DFT results

Calculations on the complex formed by the H interstitial and Ca on the Ga site in β-Ga2O3 (C2/m) (charge +1, spin 1/2, on the Ga site with 6 O at a mean 2.00 Å, about C1 symmetry, nucleus: Ga with 6 O at 1.94 to 2.07 Å, 2.07 Å from the atom with the most spin) with HSE06 (remark: the isotropic part lacks core polarization) yield a gallium-69 hyperfine parameter along the principal axis of weakest coupling of -42.1 MHz, a ⁶⁹Ga A-tensor eigenvalue of intermediate magnitude of -42.9 MHz and a ⁶⁹Ga A-tensor eigenvalue of largest magnitude of -44.0 MHz. Calculations on the complex formed by the Be interstitial and Mn on the Ga site in Ga1 N1 (charge +1, spin 5/2, about Cs symmetry, nucleus: Ga with 4 N at 1.91 to 1.96 Å, 3.18 Å from the atom with the most spin, mean of 2 alike) with HSE06 (remark: the isotropic part lacks core polarization) yield a gallium-69 hyperfine parameter along the principal axis of weakest coupling of 7.86 MHz, a ⁶⁹Ga A-tensor eigenvalue of intermediate magnitude of 8.44 MHz and a ⁶⁹Ga A-tensor eigenvalue of largest magnitude of 10.6 MHz.